First-principles data

At the DFT-r2SCAN level, a neutral Al-on-Rh antisite in RhCo3Al4 (P4/mmm) (32-atom cell) (remark: doubtful: the run may have ended in a false, metastable or unconverged electronic or spin state) shows a density of states within about 0.4 eV of the Fermi level of 0.312 states/eV per atom, a spin polarisation near the Fermi level of 11.84 %, a net spin moment of the cell of 2.48 μB and a largest spin moment on one atom of 0.748 μB.
According to DFT-r2SCAN, rhombohedral Pt7Ag6 (R-3m) (remark: doubtful) has a density of states within about 0.4 eV of the Fermi level of 0.445 states/eV per atom.
According to AM05, a neutral Ga-on-Mg antisite in Ca2Mg3Ga (R-3m) (24-atom cell) has a density of states within about 0.4 eV of the Fermi level of 0.599 states/eV per atom.
At the DFT (LDA) level, a neutral Nb-on-Ti antisite defect (Nb_Ti) in tetragonal TiTaNb2N4 (P4mm) (32-atom host supercell) shows a density of states within about 0.4 eV of the Fermi level of 0.434 states/eV per atom.
At the DFT-PBEsol level, Ga substituting for Si in LaRhSi (P213) (1 in 8) shows a density of states within about 0.4 eV of the Fermi level of 0.550 states/eV per atom.
According to DFT-PBEsol, the neutral W vacancy (V_W) (next to 8 W) in cubic Nb3W5 (Im-3m) (32-atom host supercell) has a density of states within about 0.4 eV of the Fermi level of 0.674 states/eV per atom.
At the r2SCAN+SOC level, NiV2S4 (P-1) shows a density of states within about 0.4 eV of the Fermi level of 0.665 states/eV per atom.
At the DFT-HSE06 level, orthorhombic TiTaNbMo6 (Fmm2) shows a density of states within about 0.4 eV of the Fermi level of 0.575 states/eV per atom.
According to DFT-r2SCAN, Zr4GaCo (I422) has a density of states within about 0.4 eV of the Fermi level of 1.145 states/eV per atom, a shear modulus (Hill average) of 30.63 GPa, a Young's modulus (Hill average) of 84.64 GPa, a Poisson's ratio (Hill average) of 0.382, a longitudinal speed of sound in a polycrystal of 4.739 km/s and a transverse speed of sound in a polycrystal of 2.074 km/s.
At the DFT-PBEsol level, monoclinic HfNb2Si2C5 (Cm) shows a density of states within about 0.4 eV of the Fermi level of 0.345 states/eV per atom.
At the r2SCAN+rVV10 level, tetragonal TaMo2 (P4/mmm) shows a density of states within about 0.4 eV of the Fermi level of 0.500 states/eV per atom.
According to DFT-PBEsol, a substitutional Al impurity at the Sn site (Al_Sn) (site 4 of 5) in monoclinic ordered Sn0.5Ge0.4Si0.1 (C2) (1-in-15 replacement) (remark: doubtful: it relaxed to a cell whose proportions differ from the given one's by over 8%) has a density of states within about 0.4 eV of the Fermi level of 0.157 states/eV per atom.
According to DFT-r2SCAN, a substitutional W impurity at the vanadium site (W_V) in L12 VIr3 (1-in-8 replacement) has a density of states within about 0.4 eV of the Fermi level of 0.593 states/eV per atom.
At the DFT-HSE06 level, the neutral Ge vacancy (V_Ge) (site 2 of 3) in tetragonal La2Pt3AgGe4 (P-4m2) (30-atom host supercell) shows a density of states within about 0.4 eV of the Fermi level of 0.382 states/eV per atom.
According to BEEF-vdW, hexagonal Ti6CuAl2 (P-62m) has a density of states within about 0.4 eV of the Fermi level of 1.166 states/eV per atom.
At the DFT-HSE06 level, Hf substituting for W in WCrCo2 (P4/mmm) (1 in 8) shows a density of states within about 0.4 eV of the Fermi level of 0.454 states/eV per atom.
At the SG4 level, a substitutional Si impurity at the As site (Si_As) (site 2 of 2) in triclinic La6GeAs3S2 (P-1) (1-in-9 replacement) shows a density of states within about 0.4 eV of the Fermi level of 0.304 states/eV per atom.
At the DFT-r2SCAN level, the neutral Au vacancy (V_Au) (site 1 of 5) in triclinic Mg2Au9 (P-1) (33-atom host supercell) shows a density of states within about 0.4 eV of the Fermi level of 0.261 states/eV per atom.
At the DFT-HSE06 level, a substitutional Cs impurity at the Ba site (Cs_Ba) in tetragonal BaMgAg2In (I-4m2) (1-in-5 replacement) shows a density of states within about 0.4 eV of the Fermi level of 0.460 states/eV per atom.
At the WC level, a neutral Y-on-Te antisite in Y5SnTe4 (I4/m) (30-atom cell) shows a density of states within about 0.4 eV of the Fermi level of 0.532 states/eV per atom.
At the HSEsol level, ScAg3Zn2 (P63/mmc) shows a density of states within about 0.4 eV of the Fermi level of 0.394 states/eV per atom.
At the DFT-PBEsol level, rhombohedral Ta5Ti3C8 (R3m) shows a density of states within about 0.4 eV of the Fermi level of 0.288 states/eV per atom.
According to r2SCAN+rVV10, orthorhombic NiCu5Al6 (Cmmm) has a density of states within about 0.4 eV of the Fermi level of 0.200 states/eV per atom.
At the DFT-r2SCAN level, a substitutional Al impurity at the Pt site (Al_Pt) (6-fold site) in hexagonal SrPt4B (P6/mmm) (1-in-24 replacement) shows a density of states within about 0.4 eV of the Fermi level of 0.355 states/eV per atom.
At the r2SCAN+rVV10+SOC level, a substitutional Y impurity at the La site (Y_La) in tetragonal LaRuPdSi2 (I-4m2) (1-in-9 replacement) shows a density of states within about 0.4 eV of the Fermi level of 0.506 states/eV per atom.
At the N12 level, a substitutional Nb impurity at the Ta site (Nb_Ta) in tetragonal TaW7 (P-4m2) (1-in-4 replacement) shows a density of states within about 0.4 eV of the Fermi level of 0.530 states/eV per atom.
According to HSE12, cubic Ni4CuSe8 (F-43m) has a density of states within about 0.4 eV of the Fermi level of 0.363 states/eV per atom.
At the vdW-DF-cx level, A15 V3Sn (Pm-3n) shows a density of states within about 0.4 eV of the Fermi level of 1.372 states/eV per atom.
According to r2SCAN-L, a substitutional Bi impurity at the Si site (Bi_Si) in tetragonal Hf3Si2 (P4/mbm) (1-in-12 replacement) has a density of states within about 0.4 eV of the Fermi level of 0.615 states/eV per atom.
At the SOGGA level, rhombohedral La2Pd (R-3m) shows a density of states within about 0.4 eV of the Fermi level of 1.172 states/eV per atom.
According to DFT (LDA), hexagonal Ba2PtCuSb2 (P-6m2) (remark: doubtful) has a density of states within about 0.4 eV of the Fermi level of 0.400 states/eV per atom.
At the HSE12 level, a substitutional Sc impurity at the Zr site (Sc_Zr) (site 1 of 2) in monoclinic Zr3Ta4C7 (C2/m) (1-in-9 replacement) shows a density of states within about 0.4 eV of the Fermi level of 0.181 states/eV per atom.